Within r2SCAN+rVV10, orthorhombic K2CuP [Cmcm] is found to have a G-modulus of 13.1 GPa, a tensile modulus of 34.0 GPa, a Poisson's ratio (μ) of 0.30, a mass density of 2.82 g/cm³, a K of 27.5 GPa and a universal anisotropic index of 2.4.

Within r2SCAN meta-GGA, monoclinic Y3Au2In4 [C2/m] is found to have a real permittivity ε′ at 633 nm of 0.97 and an imaginary part of the dielectric constant at a wavelength of 633 nm of 19.

monoclinic sodium iron double molybdate [C2/c] was studied in r2SCAN+U, where its density of states effective mass for electrons equals 8.3 m0, its Nc at room temperature equals 6e+20 per cm³, its gap to the next-higher conduction band in the same spin channel equals 0.00 eV, its hole mass equals 13 m0, its mdh* equals 8.1 m0 and its effective density of states at the valence band edge at room temperature equals 5.7e+20 per cm³.

Within r2SCAN meta-GGA, tetragonal Sr2Au4Ga3Ge [P-4m2] is found to have a DOS at the Fermi level (SOC included) of 0.38 per eV per atom.

Within r2SCAN meta-GGA, triclinic Rb2CdPu3O12 [P1] is found to have an effective density of states at the valence band edge at room temperature of 6.7e+20 per cm³, a valence-band separation Ev1 − Ev2 within the VBM spin channel of 0.58 eV and a ΔE to VB top of opposite spin of 0.74 eV.

Within r2SCAN meta-GGA, Nb3Au [P4/mmm] is found to have a mean Bader basin volume V_Bader of Nb of 16.3 Å³ and a mean Bader basin volume V_Bader of Au of 22.3 Å³.

tetragonal BaAg4As3 [P4/mmm] was studied in r2SCAN meta-GGA, where its mean imaginary dielectric constant ε₂ due to interband transitions at wavelengths of 800 to 2500 nm equals 11.

Within r2SCAN meta-GGA, triclinic Y2MnC4 [P-1] is found to have a mean Bader basin volume V_Bader of Y of 13.9 Å³, a mean Bader basin volume V_Bader of Mn of 11.8 Å³ and a mean Bader basin volume V_Bader of C of 13.4 Å³.